Simulation summary

PBEsol on HSE06 geometries run on m-HfO2, substitutional niobium on the hafnium site complexed with substitutional aluminum on the hafnium site, charge +1, spin 1/2, about C1 symmetry, nucleus: Nb with 7 O at 1.94 to 2.27 Å, part of the defect, 4.04 Å from the atom with the most spin (remark: transition-metal guests' couplings missed their lab check; a lower, rearranged state exists) finished: ⁹³Nb isotropic hyperfine coupling constant = -0.60 MHz, axial part (A∥ − A_iso)/2 of the niobium-93 hyperfine tensor = 0.31 MHz